Calculated properties

Crystal  Space group  Theory  Linear coefficient of the conduction edge's spin splitting in HSE06 [eV Å]  Share of Rashba's pattern in the conduction edge's spins in HSE06 [%]  Share of the conduction edge's spins on one axis in HSE06 [%]  Overall share of the conduction edge's spins on one axis in HSE06 [%]  Valley splitting of the valence edge in HSE06 [meV]  Excess of the least direct gap over the band gap with spin-orbit coupling in HSE06 [eV]
calcium zinc telluride (CaZn3Te4)  #121  HSE06 with spin-orbit coupling  0.08  0.00  50  50  0.000  0.00